Calculated properties

Compound; Symmetry; Method; Spectral width of the hyperbolic regime [eV]; Mean imaginary part of the interband dielectric function from 800 to 2500 nm
La2Rh3PdGe4; P-4m2; r2SCAN meta-GGA; 0.00; 40